Computed values

Mn substituting for Ge in Hf₃Ge₂ (P4/mbm, tetragonal) (1/12 substitution) was studied in DFT (r2SCAN), where its substitution energy E_sub equals 2.08 eV.
W substituting for Sc (13-fold site) in Sc₄HfRu (P4/mmm, tetragonal) (1/16 substitution) was studied in DFT (r2SCAN), where its substitution energy E_sub equals 1.96 eV.
Si substituting for P in GaAlPAs (P3m1, trigonal) (1/9 substitution) was studied in MACE-MPA-0 (machine-learned potential), where its substitution energy E_sub equals 1.74 eV.
I substituting for At (site 3 of 3) in TaAt₄ (C2/m, monoclinic) (1/24 substitution) was studied in rev-vdW-DF2 (remark: doubtful: it includes the strain energy of another functional's geometry), where its substitution energy E_sub equals -0.52 eV.